{"compound": "substitutional Cl at the O site in a-InGaZnO with In:Ga:Zn = 1:1:2", "system": "former O site (originally 2 × Zn at 1.94/2.00 Å, 1 × In at 2.12 Å, 1 × Ga at 2.14 Å)", "method": "HSE06 hybrid DFT", "remark": "a learned potential made the glass; not checked against measurements; one site in one model; includes a lasting rearrangement of the glass", "transition level ε(-1/+1) measured down from the CBM [eV]": -0.62}
{"compound": "O-site N in amorphous Ga-Zn mixed oxide ([Ga]:[Zn] = 5:1)", "system": "O site, first coordination shell in the undefected structure: 2 Ga (1.84, 1.86 Å) + 1 Zn (2.03 Å)", "method": "HSE06 hybrid DFT", "remark": "a learned potential made the glass; not checked against measurements, and a related check on crystals missed; a single hole may be bound too weakly; one site in one model", "donor ionization energy (0/+1) [eV]": 1.78, "transition level ε(-1/0) measured down from the CBM [eV]": 1.66, "transition level ε(0/+1) measured from the VBM [eV]": 1.85, "acceptor ionization energy (-1/0) [eV]": 1.97}
{"compound": "an O vacancy in amorphous In-Ga-Zn oxide (In:Ga:Zn = 10:1:1)", "system": "177-atom sample no. 7", "method": "DD-PBE0", "remark": "a learned potential made the glass; not checked against measurements", "(+2/0) charge transition level below the conduction band minimum, between the most stable site of each charge state [eV]": -0.11}
{"compound": "O vacancy in a-InGaZnO4 (quench rate 3 K/ps)", "system": "N = 168 atoms, sample 3", "method": "HSE06 (relaxed in HSE06)", "remark": "a learned potential made the glass; not checked against measurements; the RPA puts such levels lower in energy", "(+2/0) charge transition level below the conduction band minimum, between the most stable site of each charge state [eV]": -0.10}
{"compound": "an O vacancy holding two H in amorphous In-Ga oxide (In:Ga = 2:1)", "system": "mean over sites", "method": "HISS", "remark": "a learned potential made the glass; not checked against measurements", "transition level ε(0/+2) measured down from the CBM [eV]": -0.51, "thermodynamic transition level ε(+2/0) measured downwards from the CBM, after any downhill hop in each charge state [eV]": -0.48}
{"compound": "O-site N in amorphous In-Ga mixed oxide ([In]:[Ga] = 1:2)", "system": "O site, first coordination shell in the undefected structure: 2 Ga (1.84, 1.88 Å) + 1 In (2.17 Å)", "method": "r2SCAN meta-GGA", "remark": "a learned potential made the glass; not checked against measurements, and a related check on crystals missed; a single hole may be bound too weakly; one site in one model; includes a lasting rearrangement of the glass", "donor ionization energy (0/+1) [eV]": 0.84, "transition level ε(0/+1) measured from the VBM [eV]": 0.87}
{"compound": "interstitial O2 molecule in amorphous In-Ga-Zn oxide (In:Ga:Zn = 5:1:3)", "system": "at a site beside a void where it rests at charge 0 as a triplet O2 molecule, with O bonded to Zn at 2.40 Å, In at 2.62 Å, and O bonded to no metal", "method": "r2SCAN meta-GGA", "remark": "a learned potential made the glass; not checked against measurements, and a related check on crystals missed; one site in one model; in a larger cell the conduction band may take its electrons", "transition level ε(-1/0) measured down from the CBM [eV]": 0.18, "transition level ε(-2/-1) measured down from the CBM [eV]": 0.07}
{"compound": "Au substituting for N in free-standing single-layer h-BN", "method": "rev-vdW-DF2", "remark": "the electrons may not be bound; the conduction band edge is a weakly bound state; such values missed their lab check", "transition level ε(-1/0) measured down from the CBM [eV]": 0.04}